Compound; System; Theory; Remark; Result
OH-terminated α-cristobalite SiO2(101), 4.9 single SiOH/nm²; "reaction O-Zr(NEtMe)3* + O3 → O-Zr(NEtMe)2(NMeCHMe-OOOH)* (oxidant's insertion; following O-H* + Zr(NEtMe)4 → O-Zr(NEtMe)3* + HNEtMe; the grafted Zr is bonded to one O and one OH of the surface), slab model with a 1.63 nm² lateral cell"; rev-vdW-DF2//r2SCAN+rVV10; "not checked against measurements; a higher saddle may lie on the way; a spin crossing wasn't calculated; an electron probably moves on adsorption; its electronic state is in doubt; one determinant describes ozone poorly; the surface has already gained unpaired spins"; E_a (relative to the adsorbed state) 0.30 eV
hydrogen-terminated silicon (110) with one Si-H bond per top-layer atom; "etch step (*Si)(*SiH)SiH2 → the surface without it + SiH2(g) (SiH2 leaving; once the site has reacted with 1 H2), simulation box with 1.25 nm² in-plane area"; rev-vdW-DF2//r2SCAN+rVV10; "r2SCAN+rVV10 missed its lab check on barriers; no saddle was found"; forward barrier height ΔE‡ 3.03 eV
(2×1) Ge(100) with one hydrogen atom chemisorbed on each atom of the surface dimers; "etch step (*Ge)Ge(OH)3 + H2O(g) → *GeH + Ge(OH)4(g) (H2O breaking the last Ge-Ge back bond; once the site has reacted with 2 H2O), simulation box with 1.28 nm² in-plane area"; r2SCAN+rVV10; this method missed its lab check on barriers; "forward barrier from the adsorbed state 1.62 eV; transition-state energy relative to the separated reactants 1.12 eV"